First-principles data

tetragonal Zn4O3S in I-42m, No. 121; r2SCAN meta-GGA; maximum e33 over all directions: 0.74 C/m²; maximum longitudinal piezoelectric coefficient d33*: 6.1 pC/N; max. shear d coefficient: 10.7 pC/N; magnitude of the hydrostatic piezoelectric coefficient dh: 0.0 pC/N; maximum longitudinal piezoelectric voltage coefficient: 65.3 mV m/N; largest squared thickness coupling factor: 3.0 %
trigonal ordered MoSe1.5S0.5 in P3m1, No. 156; r²SCAN+rVV10 and r²SCAN; maximum e33 over all directions: 0.14 C/m²; maximum longitudinal piezoelectric coefficient d33*: 2.9 pC/N; max. shear d coefficient: 2.1 pC/N; magnitude of the hydrostatic piezoelectric coefficient dh: 2.8 pC/N; maximum longitudinal piezoelectric voltage coefficient: 49.5 mV m/N; largest squared thickness coupling factor: 0.7 %
monoclinic Ba3CaMo2O9 in C2, No. 5; r²SCAN+U and HSE06; maximum e33 over all directions: 1.13 C/m²; maximum longitudinal piezoelectric coefficient d33*: 5.3 pC/N; max. shear d coefficient: 9.1 pC/N; magnitude of the hydrostatic piezoelectric coefficient dh: 7.7 pC/N; maximum longitudinal piezoelectric voltage coefficient: 20.0 mV m/N; largest squared thickness coupling factor: 2.1 %
As2Te2O9 in Cc; r2SCAN meta-GGA; maximum e33 over all directions: 0.39 C/m²; maximum longitudinal piezoelectric coefficient d33*: 9.8 pC/N; max. shear d coefficient: 14.2 pC/N; magnitude of the hydrostatic piezoelectric coefficient dh: 4.6 pC/N; maximum longitudinal piezoelectric voltage coefficient: 68.5 mV m/N; largest squared thickness coupling factor: 1.8 %
MgNiFe4O8 in R3m; r²SCAN+U and HSE06; maximum e33 over all directions: 0.36 C/m²; maximum longitudinal piezoelectric coefficient d33*: 1.9 pC/N; max. shear d coefficient: 2.9 pC/N; magnitude of the hydrostatic piezoelectric coefficient dh: 0.3 pC/N; maximum longitudinal piezoelectric voltage coefficient: 18.9 mV m/N; largest squared thickness coupling factor: 0.4 %
orthorhombic Sr2CaP4 in Fdd2, No. 43; r²SCAN+rVV10 and r²SCAN; maximum e33 over all directions: 0.11 C/m²; maximum longitudinal piezoelectric coefficient d33*: 1.7 pC/N; max. shear d coefficient: 4.1 pC/N; magnitude of the hydrostatic piezoelectric coefficient dh: 1.1 pC/N; maximum longitudinal piezoelectric voltage coefficient: 12.1 mV m/N; largest squared thickness coupling factor: 0.1 %
tetragonal Sc2VO4(AsO4) in I-4m2, No. 119; r2SCAN meta-GGA; maximum e33 over all directions: 0.03 C/m²; maximum longitudinal piezoelectric coefficient d33*: 0.3 pC/N; max. shear d coefficient: 3.3 pC/N; magnitude of the hydrostatic piezoelectric coefficient dh: 0.0 pC/N; maximum longitudinal piezoelectric voltage coefficient: 2.3 mV m/N; largest squared thickness coupling factor: 0.0 %
monoclinic In2S5 in Cc, No. 9; r²SCAN+rVV10 and r²SCAN; maximum e33 over all directions: 2.62 C/m²; maximum longitudinal piezoelectric coefficient d33*: 139 pC/N; max. shear d coefficient: 177 pC/N; magnitude of the hydrostatic piezoelectric coefficient dh: 20.1 pC/N; maximum longitudinal piezoelectric voltage coefficient: 196 mV m/N; largest squared thickness coupling factor: 30.9 %
rhombohedral MnAl2TiO6 in R3, No. 146; r²SCAN+U and HSE06; maximum e33 over all directions: 1.11 C/m²; maximum longitudinal piezoelectric coefficient d33*: 3.7 pC/N; max. shear d coefficient: 7.9 pC/N; magnitude of the hydrostatic piezoelectric coefficient dh: 3.0 pC/N; maximum longitudinal piezoelectric voltage coefficient: 26.8 mV m/N; largest squared thickness coupling factor: 2.4 %
BaGaON in Pca21; r2SCAN meta-GGA; maximum e33 over all directions: 0.35 C/m²; maximum longitudinal piezoelectric coefficient d33*: 3.9 pC/N; max. shear d coefficient: 9.7 pC/N; magnitude of the hydrostatic piezoelectric coefficient dh: 1.5 pC/N; maximum longitudinal piezoelectric voltage coefficient: 23.7 mV m/N; largest squared thickness coupling factor: 0.5 %
orthorhombic SrCaMgAs2 in Cmc21, No. 36; r²SCAN+rVV10 and r²SCAN; maximum e33 over all directions: 0.83 C/m²; maximum longitudinal piezoelectric coefficient d33*: 25.9 pC/N; max. shear d coefficient: 33.4 pC/N; magnitude of the hydrostatic piezoelectric coefficient dh: 10.3 pC/N; maximum longitudinal piezoelectric voltage coefficient: 144 mV m/N; largest squared thickness coupling factor: 8.3 %
orthorhombic Mg2HgS3 in Fdd2, No. 43; r2SCAN meta-GGA; maximum e33 over all directions: 0.42 C/m²; maximum longitudinal piezoelectric coefficient d33*: 7.5 pC/N; max. shear d coefficient: 13.2 pC/N; magnitude of the hydrostatic piezoelectric coefficient dh: 0.0 pC/N; maximum longitudinal piezoelectric voltage coefficient: 86.0 mV m/N; largest squared thickness coupling factor: 2.1 %
orthorhombic GaO in Imm2, No. 44; r2SCAN meta-GGA; maximum e33 over all directions: 0.94 C/m²; maximum longitudinal piezoelectric coefficient d33*: 7.4 pC/N; max. shear d coefficient: 6.8 pC/N; magnitude of the hydrostatic piezoelectric coefficient dh: 9.5 pC/N; maximum longitudinal piezoelectric voltage coefficient: 101 mV m/N; largest squared thickness coupling factor: 10.4 %
kilchoanite (Ca3Si2O7); r2SCAN meta-GGA; maximum e33 over all directions: 0.32 C/m²; maximum longitudinal piezoelectric coefficient d33*: 3.6 pC/N; max. shear d coefficient: 7.7 pC/N; magnitude of the hydrostatic piezoelectric coefficient dh: 0.5 pC/N; maximum longitudinal piezoelectric voltage coefficient: 44.2 mV m/N; largest squared thickness coupling factor: 0.9 %
benitoite-type KMgP3O9; r2SCAN meta-GGA; maximum e33 over all directions: 0.06 C/m²; maximum longitudinal piezoelectric coefficient d33*: 0.6 pC/N; max. shear d coefficient: 1.2 pC/N; magnitude of the hydrostatic piezoelectric coefficient dh: 0.0 pC/N; maximum longitudinal piezoelectric voltage coefficient: 13.1 mV m/N; largest squared thickness coupling factor: 0.1 %
rhombohedral CaMg3(CO3)4 in R32, No. 155; r2SCAN meta-GGA; maximum e33 over all directions: 0.41 C/m²; maximum longitudinal piezoelectric coefficient d33*: 4.9 pC/N; max. shear d coefficient: 12.2 pC/N; magnitude of the hydrostatic piezoelectric coefficient dh: 0.0 pC/N; maximum longitudinal piezoelectric voltage coefficient: 66.3 mV m/N; largest squared thickness coupling factor: 1.1 %
57R-SiC in R3m, No. 160; r2SCAN meta-GGA; maximum e33 over all directions: 0.03 C/m²; maximum longitudinal piezoelectric coefficient d33*: 0.1 pC/N; max. shear d coefficient: 0.1 pC/N; magnitude of the hydrostatic piezoelectric coefficient dh: 0.0 pC/N; maximum longitudinal piezoelectric voltage coefficient: 0.8 mV m/N; largest squared thickness coupling factor: 0.0 %
Sb2Se2S in R3m; r²SCAN+rVV10 and r²SCAN; maximum e33 over all directions: 1.71 C/m²; maximum longitudinal piezoelectric coefficient d33*: 42.1 pC/N; max. shear d coefficient: 81.6 pC/N; magnitude of the hydrostatic piezoelectric coefficient dh: 7.8 pC/N; maximum longitudinal piezoelectric voltage coefficient: 64.7 mV m/N; largest squared thickness coupling factor: 1.9 %
half-Heusler NbIrGe; r2SCAN meta-GGA; maximum e33 over all directions: 0.15 C/m²; maximum longitudinal piezoelectric coefficient d33*: 0.7 pC/N; max. shear d coefficient: 1.3 pC/N; magnitude of the hydrostatic piezoelectric coefficient dh: 0.0 pC/N; maximum longitudinal piezoelectric voltage coefficient: 3.0 mV m/N; largest squared thickness coupling factor: 0.0 %
CoSnO3 in R3c; r²SCAN+U and PBEsol+U; maximum e33 over all directions: 0.45 C/m²; maximum longitudinal piezoelectric coefficient d33*: 1.4 pC/N; max. shear d coefficient: 1.5 pC/N; magnitude of the hydrostatic piezoelectric coefficient dh: 2.0 pC/N; maximum longitudinal piezoelectric voltage coefficient: 10.3 mV m/N; largest squared thickness coupling factor: 0.5 %
cubic ordered Mg0.75Zn0.25O in P-43m, No. 215; r2SCAN meta-GGA; maximum e33 over all directions: 0.89 C/m²; maximum longitudinal piezoelectric coefficient d33*: 5.5 pC/N; max. shear d coefficient: 9.5 pC/N; magnitude of the hydrostatic piezoelectric coefficient dh: 0.0 pC/N; maximum longitudinal piezoelectric voltage coefficient: 87.1 mV m/N; largest squared thickness coupling factor: 5.6 %
monoclinic Ga2SeS2 in Cc, No. 9; r2SCAN meta-GGA; maximum e33 over all directions: 0.23 C/m²; maximum longitudinal piezoelectric coefficient d33*: 3.8 pC/N; max. shear d coefficient: 7.7 pC/N; magnitude of the hydrostatic piezoelectric coefficient dh: 4.2 pC/N; maximum longitudinal piezoelectric voltage coefficient: 47.3 mV m/N; largest squared thickness coupling factor: 0.8 %
Mg2MnSbO6 in P1; r²SCAN+U and HSE06; maximum e33 over all directions: 0.54 C/m²; maximum longitudinal piezoelectric coefficient d33*: 2.8 pC/N; max. shear d coefficient: 6.2 pC/N; magnitude of the hydrostatic piezoelectric coefficient dh: 1.5 pC/N; maximum longitudinal piezoelectric voltage coefficient: 26.7 mV m/N; largest squared thickness coupling factor: 1.2 %
orthorhombic BaCaMgSbAs in Cmc21, No. 36; r²SCAN+rVV10 and r²SCAN; maximum e33 over all directions: 0.27 C/m²; maximum longitudinal piezoelectric coefficient d33*: 5.1 pC/N; max. shear d coefficient: 9.8 pC/N; magnitude of the hydrostatic piezoelectric coefficient dh: 1.5 pC/N; maximum longitudinal piezoelectric voltage coefficient: 34.0 mV m/N; largest squared thickness coupling factor: 0.7 %
monoclinic ordered YAgTe1.5S0.5 in Cm, No. 8; r²SCAN+rVV10 and r²SCAN; maximum e33 over all directions: 0.30 C/m²; maximum longitudinal piezoelectric coefficient d33*: 4.8 pC/N; max. shear d coefficient: 10.3 pC/N; magnitude of the hydrostatic piezoelectric coefficient dh: 1.9 pC/N; maximum longitudinal piezoelectric voltage coefficient: 27.0 mV m/N; largest squared thickness coupling factor: 0.6 %
ScHfTaO6 in P42nm; r2SCAN meta-GGA; maximum e33 over all directions: 0.13 C/m²; maximum longitudinal piezoelectric coefficient d33*: 0.5 pC/N; max. shear d coefficient: 1.0 pC/N; magnitude of the hydrostatic piezoelectric coefficient dh: 0.4 pC/N; maximum longitudinal piezoelectric voltage coefficient: 1.7 mV m/N; largest squared thickness coupling factor: 0.0 %
orthorhombic Sr3GeSe4 in Pmm2, No. 25; r²SCAN+rVV10 and r²SCAN; maximum e33 over all directions: 0.81 C/m²; magnitude of the hydrostatic piezoelectric coefficient dh: 1.3 pC/N; maximum longitudinal piezoelectric voltage coefficient: 41.7 mV m/N; largest squared thickness coupling factor: 2.2 %; maximum thickness-shear-mode (TSM) coupling coefficient k²: 5.4 %
cubic Ag3NbS4 in P-43m, No. 215; r²SCAN+rVV10 and r²SCAN; maximum e33 over all directions: 0.04 C/m²; maximum longitudinal piezoelectric coefficient d33*: 2.9 pC/N; max. shear d coefficient: 5.0 pC/N; magnitude of the hydrostatic piezoelectric coefficient dh: 0.0 pC/N; maximum longitudinal piezoelectric voltage coefficient: 62.9 mV m/N; largest squared thickness coupling factor: 0.1 %
tetragonal Zr2TiNi4Sb4 in I-42m, No. 121; r2SCAN meta-GGA; maximum e33 over all directions: 0.14 C/m²; maximum longitudinal piezoelectric coefficient d33*: 1.1 pC/N; max. shear d coefficient: 2.2 pC/N; magnitude of the hydrostatic piezoelectric coefficient dh: 0.0 pC/N; maximum longitudinal piezoelectric voltage coefficient: 5.5 mV m/N; largest squared thickness coupling factor: 0.0 %
cubic NaBrO3 in P213, No. 198; r2SCAN meta-GGA; maximum e33 over all directions: 0.04 C/m²; maximum longitudinal piezoelectric coefficient d33*: 1.1 pC/N; max. shear d coefficient: 1.8 pC/N; magnitude of the hydrostatic piezoelectric coefficient dh: 0.0 pC/N; maximum longitudinal piezoelectric voltage coefficient: 20.7 mV m/N; largest squared thickness coupling factor: 0.0 %
tetragonal AgCd2InS4 in I-42m, No. 121; r²SCAN+rVV10 and r²SCAN; maximum e33 over all directions: 0.40 C/m²; maximum longitudinal piezoelectric coefficient d33*: 8.9 pC/N; max. shear d coefficient: 16.1 pC/N; magnitude of the hydrostatic piezoelectric coefficient dh: 0.0 pC/N; maximum longitudinal piezoelectric voltage coefficient: 103 mV m/N; largest squared thickness coupling factor: 2.1 %
orthorhombic Y3RuO7 in C2221, No. 20; r²SCAN and HSE06; maximum e33 over all directions: 0.08 C/m²; maximum longitudinal piezoelectric coefficient d33*: 0.4 pC/N; max. shear d coefficient: 2.0 pC/N; magnitude of the hydrostatic piezoelectric coefficient dh: 0.0 pC/N; maximum longitudinal piezoelectric voltage coefficient: 1.9 mV m/N; largest squared thickness coupling factor: 0.0 %